At the r2SCAN+rVV10 level, the reaction C5H9O2* → C5H9O* + O* at a full inhibitor layer of pivalic acid (bound by tBuCOOH → C5H9O2* + ½ H2; 3.8 per nm²) on bare Ru(0001) (1.57 nm² cell) shows a Bader charge of the reacting Ru atom at the transition state of 0.24 e, a Bader charge of the reacting C atom at the transition state of 0.85 e and a Bader charge of the reacting O atom at the transition state of -0.90 e. At the r2SCAN+rVV10 level, the reaction BuPO3H2 → O2P(OH)Bu* + H* (by O-H scission; BuPO3H2 = butylphosphonic acid) on amorphous RuO$_2$ film on Ru(0001) bearing 3.8 OH/nm² (model of the native oxide on Ru) (1.57 nm² cell) (remark: a structure isn't fully relaxed; one patch of a glass that a learned potential made) shows a Bader charge of the reacting Ru atom at the transition state of 1.25 e and a Bader charge of the reacting H atom at the transition state of 0.65 e.